trigonal AsBCdO5 (space group P3121, No. 152) was studied in HSE06 hybrid DFT, where its calculated direct gap E_g,dir equals 3.581 eV.
tetragonal Co3Ni5 (space group P4/mmm, No. 123) was studied in EAM (force field), where its minimum optical phonon frequency ω_min at the Γ point (imaginary modes negative) equals 82.53 cm^-1.
monoclinic HfSe4Zr (space group P2/m, No. 10) (on the lattice of ZrTiSe4) was studied in r²SCAN+rVV10, where its calculated E_g equals 0.33 eV.
Within PET-MAD-S 1.6 (machine-learned potential), tetragonal Ga5LuNi (space group P4/mmm, No. 123) (+1.5% biaxial strain in the (001) plane) is found to have a strain energy per atom of 3.370 meV per atom and a mean in-plane stress σ_∥ (positive = tensile) of 2.116 GPa.
tetragonal CoPd3Sr2Zn4 (space group P-4m2, No. 115) was studied in PET-OMat-S (machine-learned potential), where its isotropic shear modulus μ (Hill approximation) equals 19.12 GPa, its polycrystalline Young's modulus (Hill) equals 52.57 GPa, its elastic stiffness constant C11 equals 98.54 GPa, its elastic stiffness constant C12 equals 43.76 GPa, its elastic stiffness constant C13 equals 64.22 GPa and its elastic stiffness constant C33 equals 92.16 GPa.
Within r²SCAN+D3(BJ), monoclinic AsP3S6 (space group P21/m, No. 11) is found to have a calculated direct gap E_g,dir of 0.840 eV.
Within MACE-MPA-0 (machine-learned potential), tetragonal CaH6IrNa (space group P4/nmm, No. 129) is found to have an isotropic shear modulus μ (Hill approximation) of 29.07 GPa, a polycrystalline Young's modulus (Hill) of 71.39 GPa, an ω_max(Γ) of the simulation cell of 2101 cm^-1, a relative energy vs. F-43m ordering of 6.550 meV per atom, a ν_VRH of 0.228 and a longitudinal wave velocity of the polycrystalline aggregate of 4.281 km s⁻¹.
Within HSE06 hybrid DFT, tetragonal Ba2Mg3O2Sb2 (space group I4/mmm, No. 139) (on the lattice of Ba2Mn3Sb2O2) is found to have a calculated direct gap E_g,dir of 1.482 eV.
Within r²SCAN+rVV10, MoTiSSe3 (space group Pm) is found to have an average distance from the Mo site to its 6 nearest neighbors of 2.530 Å.
rhombohedral Ag6Co (space group R-3m, No. 166) was studied in DFT (PBEsol), where its net spin moment equals 0.24 μB per atom.
orthorhombic CuPdRhZr (space group Pmmm, No. 47) was studied in TPSS, where its electronic density of states near the Fermi level (within about 0.2 eV) equals 0.217 states/eV per atom and its ⟨v_F⟩ equals 3.930 10⁵ m/s.
Within r2SCAN meta-GGA, monoclinic Cr2S4Zr (space group C2/m, No. 12) (spins alternating (001) planes) is found to have a net spin moment of 0.00 μB per atom.